DFT results

compound & space group & theory & absorption edge at α = 10 μm⁻¹ [eV] & 589 nm reflectivity [%] & n(589 nm) & extinction coefficient κ (λ = 589 nm) & n(193 nm) & extinction coefficient κ (λ = 193 nm) \\
\hline
MgAg2GeSe4 & Fmm2 & sX-LDA & 2.151 & 24.15 & 2.857 & 0.435 & 2.505 & 1.337 \\